VCr$_{2}$Mn$_{3}$ intermetallic (P4/mmm, #123) / LDA / density of states within about 0.2 eV of the Fermi level: 1.405 states/eV per atom
LaPd$_{8}$In$_{2}$ intermetallic (P$\bar{1}$, #2), (010) slab, d$_{slab}$ = 12.3 Å / r²SCAN / density of states within about 0.2 eV of the Fermi level: 0.388 states/eV per atom
TaSnSe2 (P63/mmc) / r²SCAN (remark: doubtful) / density of states within about 0.2 eV of the Fermi level: 0.387 states/eV per atom
D023 MgAg$_{3}$(100) surface, d$_{slab}$ = 6.1 Å / PBEsol / density of states within about 0.2 eV of the Fermi level: 0.336 states/eV per atom
La$_{3}$FeAl$_{3}$Si$_{2}$ (lanthanum iron aluminum silicide) (P$\bar{6}$2m, #189) / vdW-DF3-opt1 / density of states within about 0.2 eV of the Fermi level: 0.591 states/eV per atom
LaPdAgSn$_{2}$ intermetallic (P4/nmm, #129), (100) slab, d$_{slab}$ = 4.6 Å / r²SCAN / density of states within about 0.2 eV of the Fermi level: 0.687 states/eV per atom
NbRu5Si4 (P4/mmm), (110) surface, 4.1 Å film / optB88-vdW / density of states within about 0.2 eV of the Fermi level: 0.808 states/eV per atom
NiCu$_{2}$Zn$_{3}$ intermetallic (P4/mmm, #123), (101) slab, d$_{slab}$ = 10.4 Å / vdW-DF3-opt1 / density of states within about 0.2 eV of the Fermi level: 0.361 states/eV per atom
La$_{2}$Rh$_{3}$Zn intermetallic (P6$_{3}$/mmc, #194), (10$\bar{1}$0) slab, d$_{slab}$ = 4.8 Å / PBEsol / density of states within about 0.2 eV of the Fermi level: 1.035 states/eV per atom
Ni2CuAl5 (R3m), (11-20) surface, 6.9 Å film / HSE03 / density of states within about 0.2 eV of the Fermi level: 0.410 states/eV per atom
HfTi$_{2}$O (hafnium titanium oxide) (Cmmm, #65), (100) slab, d$_{slab}$ = 9.2 Å / r2SCAN+D3(BJ) / density of states within about 0.2 eV of the Fermi level: 0.765 states/eV per atom
MgAgCu$_{2}$ intermetallic (I$\bar{4}$m2, #119), (100) slab, d$_{slab}$ = 5.8 Å / HSE06 / density of states within about 0.2 eV of the Fermi level: 0.287 states/eV per atom
Y$_{4}$Au$_{3}$Zn intermetallic (P4/mmm, #123), (110) slab, d$_{slab}$ = 7.5 Å / r²SCAN (remark: doubtful) / density of states within about 0.2 eV of the Fermi level: 0.804 states/eV per atom
MgZrPdAg intermetallic (F$\bar{4}$3m, #216), (110) slab, d$_{slab}$ = 9.3 Å / PBEsol / density of states within about 0.2 eV of the Fermi level: 0.675 states/eV per atom
HfTiSi (hafnium titanium silicide) (Pnma, #62), (010) slab, d$_{slab}$ = 3.6 Å / optB88-vdW / density of states within about 0.2 eV of the Fermi level: 1.774 states/eV per atom
CaRhPtGa2 (P4/nmm) / PBEsol (remark: doubtful) / density of states within about 0.2 eV of the Fermi level: 0.354 states/eV per atom
Ba2Sc2Sb2P (I4/mmm), (100) surface, 7.4 Å film / r2SCAN+SOC / density of states within about 0.2 eV of the Fermi level: 0.609 states/eV per atom
PdZn3 (I4/mmm) / LDA / density of states within about 0.2 eV of the Fermi level: 0.221 states/eV per atom / mean Fermi velocity: 10.50 10⁵ m/s
TaNbC2 (I41/amd) / optB88-vdW / density of states within about 0.2 eV of the Fermi level: 0.348 states/eV per atom
NiGeP$_{3}$ (Cc, #9) / HISS / density of states within about 0.2 eV of the Fermi level: 0.253 states/eV per atom
Nb$_{2}$Co$_{3}$Sn intermetallic (P6$_{3}$/mmc, #194), (10$\bar{1}$0) slab, d$_{slab}$ = 4.3 Å / LDA / density of states within about 0.2 eV of the Fermi level: 1.660 states/eV per atom / largest spin moment on one atom: 0.858 μB
Ti$_{2}$Te$_{3}$ (titanium telluride) (C2/m, #12), (010) slab, d$_{slab}$ = 7.5 Å / PBEsol / density of states within about 0.2 eV of the Fermi level: 0.875 states/eV per atom
ScRuIn intermetallic, (10$\bar{1}$0)-oriented film, ~11 Å thick, indexed on the ordered crystal's axes, outermost In replaced by Ge / HSE06 / density of states within about 0.2 eV of the Fermi level: 0.502 states/eV per atom
Fe$_{3}$Ni$_{2}$ intermetallic (Pmna, #53), (001) slab, d$_{slab}$ = 11.3 Å / PBEsol / density of states within about 0.2 eV of the Fermi level: 1.010 states/eV per atom / spin polarisation near the Fermi level: -51.32 % / largest spin moment on one atom: 2.684 μB
TiCoAl intermetallic (I4mm, #107), (100) slab, d$_{slab}$ = 7.0 Å / PBEsol / density of states within about 0.2 eV of the Fermi level: 0.931 states/eV per atom
Ca$_{2}$NiCu intermetallic (R3m, #160) / WC / density of states within about 0.2 eV of the Fermi level: 0.646 states/eV per atom
Sc$_{4}$TiIn$_{5}$ intermetallic (P4/mmm, #123), (110) slab, d$_{slab}$ = 8.8 Å / r²SCAN (remark: doubtful: two programs disagree under PBEsol) / density of states within about 0.2 eV of the Fermi level: 0.667 states/eV per atom / largest spin moment on one atom: 1.198 μB
Hf$_{3}$TaFe$_{4}$ intermetallic (P4/mmm, #123), (110) slab, d$_{slab}$ = 8.7 Å / r²SCAN / density of states within about 0.2 eV of the Fermi level: 0.663 states/eV per atom / spin polarisation near the Fermi level: -22.40 % / largest spin moment on one atom: 2.321 μB
MgPtGa3 (I4mm) / r²SCAN / density of states within about 0.2 eV of the Fermi level: 0.319 states/eV per atom
Mg$_{2}$Ga intermetallic (P$\bar{6}$2m, #189), (10$\bar{1}$0) slab, d$_{slab}$ = 14.0 Å / vdW-DF2 / density of states within about 0.2 eV of the Fermi level: 0.389 states/eV per atom
Pu2Pt2In (P4/mbm), (100) surface, 7.6 Å film / PBEsol (remark: not the ground state) / density of states within about 0.2 eV of the Fermi level: 3.371 states/eV per atom / spin polarisation near the Fermi level: 83.87 % / largest spin moment on one atom: 5.051 μB
Ta$_{2}$S (tantalum sulfide) (P4/nmm, #129) / HSE06+D3(BJ) / density of states within about 0.2 eV of the Fermi level: 0.448 states/eV per atom